First-principles data

formula & case & method & remark & energy of reactive adsorption from the gas phase, negative for exothermic adsorption [eV] \\
\hline
iPrOH adsorbed on bare GaN(10-10) & coverage 1.01 per nm², reacted: split into C3H7O (on Ga) and H (on N), 1 O-H bond opened & rev-vdW-DF2//r2SCAN+rVV10 & not checked against measurements; other products may be lower & -2.30 \\